[rev-vdW-DF2] subsurface N interstitial at the Si-terminated (112) surface of tetragonal WSi2, 1.2 N/nm², most stable site at a depth of 2.15–4.3 Å: Δz of N from the topmost clean-surface atoms (positive outward) = -3.49 Å, minimum N–Si interatomic distance = 1.77 Å, minimum N–W interatomic distance = 1.99 Å, net Bader charge of N = -1.99 e
[ωB97M-V/SMD//B3LYP-D4] aqueous cleavage of the Si-O bond of Si-OH at a corner of the cube Si8O12, whose other corners bear H (a cluster model of SiO2) by HF, 3 additional explicit water molecules, 1 M etchant, associative mechanism (remark: this method missed its lab check): ΔE‡_elec(gas) contribution to ΔG‡ (25 °C) = -13.0 kJ mol⁻¹, continuum solvation contribution to the Gibbs energy of activation at 25 °C = -5.4 kJ mol⁻¹, zero-point correction to the Gibbs free energy barrier at 25 °C = 11.2 kJ mol⁻¹, thermal enthalpy contribution to ΔG‡ at 25 °C = 2.3 kJ mol⁻¹, entropy term (-TΔS) of the free energy barrier at 25 °C = 49.9 kJ mol⁻¹
[HSE06 ΔSCF on r²SCAN geometries] amorphous In-Ga-Zn oxide (In:Ga:Zn = 5:1:6), O atom (of a hydroxyl; neighbours Zn at 2.14 Å (which has 4 O), In at 2.20 Å (6 O), In at 2.40 Å (6 O); H at 1.002 Å; 1.0 Å from the defect) at interstitial H (charge -1; as a hydroxyl; nearest metals In at 2.2 Å, Zn at 2.4 Å, Zn at 2.5 Å, In at 2.5 Å and In at 2.9 Å) (remark: a learned potential made the glass; metals trap two of the electrons, and in HSE06 such forms are almost never as stable as charge +1; includes a lasting rearrangement of the glass; without the cell's charged background, about 0.2 eV higher per unit of positive charge): O 1s core-level binding energy shift relative to the O average in the defect-free film = 1.21 eV
[HSE06 on r²SCAN+rVV10 geometries] heterobilayer with MoS2 on top of polar CuGaP2Se6, 2×2 MoS2 on the Cu side of a 1×1 polar layer strained to match, P toward MoS2 (remark: not checked against measurements): VB offset (positive when the MoS2 edge lies above the polar layer's) = -0.239 eV, MoS2 VBM vs. vacuum below the polar layer = -6.669 eV, conduction band offset ΔE_c (MoS2 minus polar layer) = -0.024 eV, conduction band edge E_c of MoS2 with respect to the vacuum level beneath the polar layer = -4.505 eV
[B2GP-PLYP-D3(BJ)//ωB97X-D3(BJ)] gas-phase dissociation n-C3F7OCF=CF2 → CF2CFOCF2CF2 + CF3, parent molecule: perfluoro(propyl vinyl ether) (remark: not checked against measurements): BDE at 0 K = 3.79 eV
[scalar-relativistic PBE0] Ar + Cs system (two neutral atoms in free space), lowest state found, referenced to the free atoms (remark: not checked against measurements): V(r = 3.25 Å) = 0.145 eV, V(r = 3.5 Å) = 0.073 eV, V(r = 3.75 Å) = 0.040 eV
[transition-state theory on HSE06-D3(BJ)//r²SCAN+rVV10] otherwise H-covered diamond(001)-2×1, reaction H(g) + CH3* → CH2* + H2(g) (abstraction by a radical) at a surface C atom, H bonded to a neighbouring C, A = 1.01 nm² per cell (remark: r2SCAN+rVV10 missed its lab check on barriers): decadic logarithm of the rate per available site in 1/s, from the gas phase over the barrier, at 1 Torr and 700 °C = 3.9, decadic logarithm of the rate per available site in 1/s, from the gas phase over the barrier, at 1 Torr and 900 °C = 4.2, decadic logarithm of the rate per available site in 1/s, from the gas phase over the barrier, at 1 Torr and 1100 °C = 4.3
[RPBE//rev-vdW-DF2] an adlayer of NH2 on Ni/Si-terminated NiSi(111), 1.16 nm² cell (remark: not checked against measurements; the surface itself rearranges): mean energy of formation per adsorbate from NH3(g) and H2(g) at 12.1 per nm² = 0.14 eV
[rev-vdW-DF2] Al(N(CH3)3) adsorbed on Rh(111) precovered with 9.9 AlCl per nm², slab cell with a surface area of 1.01 nm² (remark: an adsorbed state may be short-lived): q_ads (Bader) = 1.18 e, Δφ on adsorption = -2.07 eV, highest harmonic vibrational frequency of the adsorbate = 3072 cm⁻¹
[r²SCAN on HSE06 geometries] alpha-quartz silica (P3_221, no. 154), vacancy on the Si sublattice paired with H in an interstitial position, charge +1, spin 1, about C1 symmetry, nucleus: Si with 4 O at 1.61 to 1.70 Å, 3.7 Å from the atom with the most spin (remark: the isotropic part lacks core polarization): ²⁹Si isotropic hyperfine coupling constant = -0.22 MHz, anisotropic ²⁹Si hyperfine constant b (A∥ = a + 2b) = -0.27 MHz
[r²SCAN ΔSCF on HSE06 geometries] slab of Al0.25Ga0.75N with Si3N4-covered polar faces, N atom (bonded to 3 Si at 1.74 to 1.78 Å; 2.4 Å from the defect's centre; 5.7 Å into the amorphous Si3N4 from the interface at the metal face (0001) of Al0.25Ga0.75N) at interstitial H (charge -1; 4.9 Å into the amorphous Si3N4 from the interface at the metal face (0001) of Al0.25Ga0.75N) in a stack (remark: atoms' shifts narrowly missed their lab check; one small model of the interface; includes this model's interface dipole): N 1s core-level shift relative to the mean binding energy inside defect-free Al0.25Ga0.75N = -0.81 eV
[ωB97M-V//ωB97X-D3(BJ)] gaseous CoCp(CO), name: carbonyl(cyclopentadienyl)cobalt (remark: spin-contaminated): weight of Co-centered 3d orbitals in the relaxed anion's excess-electron orbital = 68 %, weight of Co-centered 4s orbitals in the relaxed anion's excess-electron orbital = 22 %, weight of C-centered 2p orbitals in the relaxed anion's excess-electron orbital = 4 %, root-mean-square (RMS) radius of the orbital occupied by the extra electron in the geometry-optimized anion = 1.3 Å
[HSE06 + Boltzmann transport with a constant mean free path] LaNiSn2 (Cmcm, no. 63), structure optimized with r2SCAN, axes chosen so that b > c > a (remark: the same calculation in r2SCAN missed its lab check): 295 K Hall concentration (unsigned, from the mean Hall coefficient) = 1.86 ×10²² cm⁻³, Hall-effect mobility at 295 K per nm of carrier mean free path = 1.87 cm²/Vs
[LAK on r²SCAN geometries] amorphous In-Ga-O with In:Ga = 1:2, In atom (bonded to 5 O; 3.35 Å from the defect) at an O vacancy holding one H (charge +1; as H on metal; the missing O was bonded to 4 In; nearest metals In at 2.1 Å, In at 2.2 Å, In at 2.3 Å, Ga at 3.3 Å and In at 3.6 Å) (remark: such values missed their lab check, which had only other elements; a learned potential made the glass): indium-115 quadrupolar coupling C_Q = -178 MHz
[r²SCAN] Zr3Ga5 (Cmcm, no. 63), c > a > b: a-axis lattice constant = 8.866 Å, cell length b = 7.102 Å, unit-cell parameter c = 9.016 Å
[LDA] perovskite (SrTiO3)_8 containing 6 substitutional Ba at Sr positions, 1 SQS cell, stress = 0 (remark: not checked against measurements): total energy relative to the perovskite end members (0.25 SrTiO3 + 0.75 BaTiO3) = 11.8 meV per formula unit
[r²SCAN+rVV10//rev-vdW-DF2] layer of H adatoms on the (100) surface of CoSi with mixed Co-Si termination, slab cell with a surface area of 1.17 nm² (remark: not checked against measurements; the slab's lower magnetic state isn't used): adlayer formation energy per adsorbate at 20.5/nm², with gas-phase H2 as the reference state = -0.22 eV
[HSE06 on r²SCAN geometries] 1.0×10²¹ cm⁻³ In-doped SiC (polytype 4H, P63mc, Si-site dopant fraction 2.08%), periodically repeated neutral dopants, h site coordinated by 4 C, r2SCAN lattice constants of the pristine host, site symmetry 3m, no SOC (remark: not checked against measurements; another form is close in energy, and other methods may prefer it; its carriers are neither clearly free nor bound; the valence band edge is ill-defined): calculated ⟨E⟩ − E_v of the minority-spin impurity band in the bandgap = 0.09 eV, calculated bottom of the dopant-induced minority-spin band in the bandgap, referenced to the top of the valence band = 0.05 eV, calculated upper edge of the minority-spin impurity band in the gap, measured from the valence band maximum = 0.27 eV, fractional occupancy of the in-gap impurity band in the minority-spin channel = 41 %, percentage indium character of the dopant-induced in-gap band in the minority spin channel = 11 %, fraction of the minority-spin in-gap impurity band localized on the nearest neighbors of In = 29 %
[CCSD(T)//ωB97X-D3(BJ)] gas-phase dissociative electron attachment e⁻ + SeH(OtBu) → Se(OtBu) + H⁻ (remark: not checked against measurements): thermochemical threshold E_th(0 K) = 2.22 eV
[ωB97M-V//ωB97X-D3(BJ)] vapor-phase HCHO addition to MoO2I2 producing Mo(HCOO)(OH)I2: Eckart tunneling coefficient of the highest-lying TS along the singlet reaction path at 100 °C = 26, Eckart tunneling coefficient of the highest-lying TS along the singlet reaction path at 200 °C = 4.4, Eckart tunneling coefficient of the highest-lying TS along the singlet reaction path at 300 °C = 2.5, Eckart tunneling coefficient of the highest-lying TS along the singlet reaction path at 400 °C = 1.9
[transition-state theory with Eckart tunneling on PBE0-D3(BJ)//ωB97X-D3(BJ)] Si(CH3)3(N(CH3)2) + SiH2Cl2 → SiCl(CH3)2(N(CH3)2) + SiH2ClCH3 (gas phase, ligand exchange) (remark: not checked against measurements): log10 of the high-pressure-limit rate constant (cm³ molecule⁻¹ s⁻¹) at 100 °C = -41.2, log10 of the high-pressure-limit rate constant (cm³ molecule⁻¹ s⁻¹) at 200 °C = -35.8, log10 of the high-pressure-limit rate constant (cm³ molecule⁻¹ s⁻¹) at 300 °C = -32.3, log10 of the high-pressure-limit rate constant (cm³ molecule⁻¹ s⁻¹) at 400 °C = -29.8
[r²SCAN] O_i in a-In-Ga-Zn-O (In:Ga:Zn = 3:1:1), at a site where it rests at charge 0 as a peroxide ion, with O bonded to Zn at 1.96 Å, In at 2.22 Å, In at 2.26 Å, and O bonded to Ga at 2.03 Å, Zn at 2.05 Å, In at 2.59 Å (remark: a learned potential made the glass; not checked against measurements, and a related check on crystals missed; the RPA puts such levels lower in energy; one site in one model): (0/−2) charge transition level below the CBM = 0.69 eV
[LC-ωPBE-D3(BJ)/SMD//B3LYP-D4] aqueous Si–Ge hydrolysis (cluster: Si(GeH3)(OH)2-GeH3, model for: SiGe, reagent: H2O, assisting species: HF), explicit solvation by 3 further H2O, 1 mol dm⁻³ etchant, associative mechanism as an alternative to the lowest route found (remark: this method missed its lab check; ωB97M-V's barriers for Ge and SiGe are far above those from measured etch rates): maximum Gibbs energy rise from the reactants or any minimum to a later transition state at 25 °C = 105.6 kJ mol⁻¹
[r²SCAN molecular dynamics] germanium (Ge) (Fd-3m, no. 227), primary knock-on germanium atom, single 51.4 eV recoil along [-0.04 -0.73 1] in a 144-atom cell at 0 K, 4-fold Ge coordination, launched 35° from the vector to a bonded neighbour, initial line of flight passing 0.6 Å from the Ge atom 4.0 Å ahead: PE at 5.82 fs, referenced to the perfect lattice = 3.00 eV, PE at 7.82 fs, referenced to the perfect lattice = 5.50 eV, PE at 12.02 fs, referenced to the perfect lattice = 10.51 eV, PE at 17.64 fs, referenced to the perfect lattice = 8.68 eV, PE at 25.89 fs, referenced to the perfect lattice = 14.45 eV, PE at 39.91 fs, referenced to the perfect lattice = 20.83 eV
[PBE0-D3(BJ)] gas-phase reaction WF4Cl2 → WF4Cl + Cl: d(W-Cl) to the leaving ligand in the reactant = 2.269 Å, total Mayer-Wiberg bond order to the leaving ligand = 0.94, reciprocal of the compliance constant of the bond that breaks = 265 N/m, Bader fragment charge of the leaving ligand before dissociation = -0.43 e, D_e (frozen fragment geometries) = 390 kJ mol⁻¹
[r²SCAN] In-Ga-Zn oxide (amorphous, 1:1:2 metal atomic ratio), Zn atom (bonded to 4 O; 2.54 Å from the defect) at interstitial H (charge +1; as a hydroxyl; nearest metals Ga at 2.3 Å, Zn at 2.4 Å, Zn at 2.5 Å, Zn at 2.6 Å and In at 3.1 Å) (remark: such values missed their lab check; a learned potential made the glass; the sign means little, as η is near 1): ⁶⁷Zn quadrupole coupling constant (C_Q) = -26.3 MHz, asymmetry η_Q of the quadrupole coupling tensor = 0.91
[PBE0-D3(BJ)//ωB97X-D3(BJ)] electron ionization of gaseous ScCl3(PH3) with neutral loss of ScCl3 to leave PH3⁺ and 2 free electrons (remark: not checked against measurements): thermochemical threshold E_th(0 K) = 10.66 eV
[PBE0-D3(BJ)//ωB97X-D3(BJ)] H-atom loss on electron ionization of gaseous GeH2I (products: GeHI⁺ + H + 2 e⁻) (remark: not checked against measurements): thermochemical threshold E_th(0 K) = 10.77 eV
[r²SCAN] Cu (Fm-3m), Ti-H pair (Ti on Cu's site and interstitial H), 108-site supercell, 1.96 Å apart, sharing 4 host neighbours, H beside 5 Cu: change in relaxation volume upon pair formation = 0.2 Å³, greatest distance moved by a host atom = 0.09 Å, Ti Bader charge = 1.39 e, closest Ti-Cu contact = 2.54 Å, distance of the titanium atom from its nominal lattice position = 0.06 Å, H Bader charge = -0.36 e
[r²SCAN+rVV10] H/InP(110) with 10.9 H atoms nm⁻² adsorbed on the originally clean surface, 1.47 nm² slab cell (remark: a rebuilt layer, which a real surface needn't reach): avg. Bader partial charge prior to modification, surface P binding 1 added H = -0.86 e, average Bader charge on surface P atoms with 1 added H, after surface modification = -0.17 e, initial mean bond distance to back-bonded In neighbours, intact bonds, for surface P that takes up 1 added H = 2.535 Å, mean interatomic distance along intact P–In back bonds in the modified surface, for surface P binding 1 added H = 2.572 Å
[LAK + Landauer transport] bcc Mo(110) / AlAu2-terminated P21/m AuAl(101) junction, from bottom to top, interface supercell of 13:3 surface cells, strain no more than 1.7%, close-packed rows 6° off those of the crystal before (remark: the same calculation in r2SCAN missed its lab check on sharp joins of pure metals; an idealized interface; a lower structure may exist): area-normalized resistance = 2.44 fΩ m², average reflection probability R for electrons incident from the lower Mo side = 75.6 %, R̄ (incident from the upper AuAl) = 56.1 %, Landauer conductance per unit area = 0.2696 ×10¹⁵ S/m²
[HSE06 on r²SCAN geometries] am-InGaZnO4, O atom (neighbours Ga at 1.88 Å (which has 4 O), Zn at 2.02 Å (3 O), Zn at 2.06 Å (5 O), In at 2.34 Å (3 O); 2.62 Å from the defect) at an O vacancy (charge 0; the missing O was bonded to 1 In, 1 Ga and 1 Zn; nearest metals In at 1.6 Å, Ga at 1.6 Å, Zn at 2.7 Å, Zn at 3.1 Å and Ga at 3.4 Å) (remark: such values missed their lab check; a learned potential made the glass): ¹⁷O C_Q = -2.13 MHz, asymmetry η_Q of the quadrupole coupling tensor = 0.54